r2SCAN+U gives SrCo2(AsO4)2 [P-1] an avg. on-site spring constant k of Sr of 96 N/m, an avg. on-site spring constant k of Co of 174 N/m, an avg. on-site spring constant k of As of 775 N/m and an avg. on-site spring constant k of O of 255 N/m.

r2SCAN+rVV10 gives BiScSe3 [P21/m] an avg. on-site spring constant k of Bi of 97 N/m, an avg. on-site spring constant k of Sc of 109 N/m and an avg. on-site spring constant k of Se of 90 N/m.

r2SCAN+rVV10 predicts that Pb2Cu(OH)4Cl2 [P4mm] has an avg. on-site spring constant k of Pb of 106 N/m, an avg. on-site spring constant k of Cu of 217 N/m, an avg. on-site spring constant k of O of 362 N/m, an avg. on-site spring constant k of H of 264 N/m and an avg. on-site spring constant k of Cl of 39 N/m.

r2SCAN+rVV10 gives RbFe2Se3 [Cmcm] an avg. on-site spring constant k of Rb of 21 N/m, an avg. on-site spring constant k of Fe of 166 N/m and an avg. on-site spring constant k of Se of 118 N/m.

DFT (r2SCAN) predicts that YSiO [R-3m] has an avg. on-site spring constant k of Y of 193 N/m, an avg. on-site spring constant k of Si of 173 N/m and an avg. on-site spring constant k of O of 155 N/m.

r2SCAN+rVV10 predicts that Ba3GeS5 [I4/mcm] has an avg. on-site spring constant k of Ba of 64 N/m, an avg. on-site spring constant k of Ge of 282 N/m and an avg. on-site spring constant k of S of 104 N/m.

DFT (r2SCAN) gives ZnIn2SnO6 [R3] an avg. on-site spring constant k of Zn of 122 N/m, an avg. on-site spring constant k of In of 266 N/m, an avg. on-site spring constant k of Sn of 418 N/m and an avg. on-site spring constant k of O of 197 N/m.

DFT (r2SCAN) predicts that YSc3O6 [Ia-3] has an avg. on-site spring constant k of Y of 272 N/m, an avg. on-site spring constant k of Sc of 249 N/m and an avg. on-site spring constant k of O of 184 N/m.

r2SCAN+rVV10 predicts that LaYS3 [Pnma] has an avg. on-site spring constant k of La of 106 N/m, an avg. on-site spring constant k of Y of 155 N/m and an avg. on-site spring constant k of S of 101 N/m.

DFT (r2SCAN) gives Na2UTe2O10 [C2/m] an avg. on-site spring constant k of Na of 38 N/m, an avg. on-site spring constant k of U of 733 N/m, an avg. on-site spring constant k of Te of 702 N/m and an avg. on-site spring constant k of O of 234 N/m.

r2SCAN+rVV10 predicts that K2HI [Pnma] has an avg. on-site spring constant k of K of 28 N/m, an avg. on-site spring constant k of H of 23 N/m and an avg. on-site spring constant k of I of 29 N/m.

DFT (r2SCAN) predicts that Am2Ge2O7 [Fd-3m] has an avg. on-site spring constant k of Am of 261 N/m, an avg. on-site spring constant k of Ge of 325 N/m and an avg. on-site spring constant k of O of 200 N/m.

DFT (r2SCAN) predicts that KMgP [P4/nmm] has an avg. on-site spring constant k of K of 31 N/m, an avg. on-site spring constant k of Mg of 95 N/m and an avg. on-site spring constant k of P of 99 N/m.

r2SCAN+rVV10 gives Ag2ZnSnTe3S [Cm] an avg. on-site spring constant k of Ag of 54 N/m, an avg. on-site spring constant k of Zn of 79 N/m, an avg. on-site spring constant k of Sn of 153 N/m, an avg. on-site spring constant k of Te of 109 N/m and an avg. on-site spring constant k of S of 122 N/m.

DFT (r2SCAN) gives YBiCu2O2S2 [P4mm] an avg. on-site spring constant k of Y of 179 N/m, an avg. on-site spring constant k of Bi of 174 N/m, an avg. on-site spring constant k of Cu of 40 N/m, an avg. on-site spring constant k of O of 168 N/m and an avg. on-site spring constant k of S of 98 N/m.

DFT (r2SCAN) predicts that YCu2F6 [C2/m] has an avg. on-site spring constant k of Y of 202 N/m, an avg. on-site spring constant k of Cu of 136 N/m and an avg. on-site spring constant k of F of 90 N/m.

DFT (r2SCAN) predicts that Ti2Sn3O10 [Cmm2] has an avg. on-site spring constant k of Ti of 285 N/m, an avg. on-site spring constant k of Sn of 414 N/m and an avg. on-site spring constant k of O of 224 N/m.

DFT (r2SCAN) gives HfNiSi [Pnma] an avg. on-site spring constant k of Hf of 212 N/m, an avg. on-site spring constant k of Ni of 140 N/m and an avg. on-site spring constant k of Si of 214 N/m.

DFT (r2SCAN) gives Sr5V3O12Br [P63/m] an avg. on-site spring constant k of Sr of 102 N/m, an avg. on-site spring constant k of V of 830 N/m, an avg. on-site spring constant k of O of 230 N/m and an avg. on-site spring constant k of Br of 58 N/m.

DFT (r2SCAN) predicts that AgMg2WO6 [P1] has an avg. on-site spring constant k of Ag of 157 N/m, an avg. on-site spring constant k of Mg of 149 N/m, an avg. on-site spring constant k of W of 587 N/m and an avg. on-site spring constant k of O of 211 N/m.

DFT (r2SCAN) gives Co23B6 [Fm-3m] an avg. on-site spring constant k of Co of 177 N/m and an avg. on-site spring constant k of B of 173 N/m.

r2SCAN+rVV10 gives Cs4CuAgAs2 [C2/m] an avg. on-site spring constant k of Cs of 29 N/m, an avg. on-site spring constant k of Cu of 78 N/m, an avg. on-site spring constant k of Ag of 71 N/m and an avg. on-site spring constant k of As of 90 N/m.

r2SCAN+rVV10 predicts that HgTe [P3221] has an avg. on-site spring constant k of Hg of 71 N/m and an avg. on-site spring constant k of Te of 93 N/m.

r2SCAN+rVV10 gives CH5ClNO3PZn [P21/c] an avg. on-site spring constant k of Cl of 67 N/m.